DFT results

crystal	symmetry	functional	excess enthalpy over a mechanical mixture of P42/mnm ZnF2 and P42/mnm MgF2 [meV per atom]
ordered Mg0.75Zn0.25F2	Immm	DFT (PBEsol)	1.333